DFT results

Q: What does B2GP-PLYP-D3(BJ)//ωB97X-D3(BJ) give for the gas-phase dissociative ionization e⁻ + Pt(O2CH)2 → Pt(O2CH) + O2CH⁺ (rearranged) + 2 e⁻ (remark: not checked against measurements)?
A: The thermochemical onset at 0 K is 12.20 eV.

Task: estimate the hybrid DFT (HSE06) result for tetragonal (P42/nmc) Hf0.5Zr0.5O2 with Y on 6.25% of the cation sites, Gd on 6.25% of the cation sites and compensating vacancies on 3.12% of the O sites (stress-free, one quasi-random Hf14Zr14Y2Gd2O62 cell) (remark: not checked against measurements; the tetragonal cell is distorted, and is tetragonal only on average; nearer to cubic than to tetragonal).
Answer: one third of the trace of the optical dielectric tensor 4.48